We ran r2SCAN+rVV10 on the reaction SiHCl3(g) → SiCl3* + H* (dissociative adsorption; SiCl3 goes to the Ge atom and H to the Si atom) at neighbouring atoms of two dimers in one row (bare Si and bare Ge) on clean Si(001)-2×1 (2.36 nm² cell) (remark: the path was followed in a higher electronic state) and found that its new Si-Ge bond length in the product is 2.36 Å and its new H-Si bond length in the product is 1.49 Å.
We ran r2SCAN+rVV10 on the reaction SiMe3(NMe2) → SiMe3* + NMe2* (dissociative adsorption) on bare Ge(100), with buckled dimers (p(2×2)) (A = 1.28 nm² per surface cell) and found that its new Si-Ge bond length in the product is 2.39 Å and its new N-Ge bond length in the product is 1.87 Å.